Task: estimate the rev-vdW-DF2//r2SCAN+rVV10 result for the reaction Sc* + 3 F* + iPrOH(g) → Sc vacancy + ScF2(OiPr)(g) + HF(g) at a top Sc atom (originally bonded to 5 F) on fivefold site of ScF3(100) (1.62 nm² cell) (remark: r2SCAN+rVV10 missed its lab check on which materials etch; includes a rearrangement of the surface; the vacancy's form may be peculiar to r2SCAN+rVV10).
Answer: overall reaction energy per atom removed 5.51 eV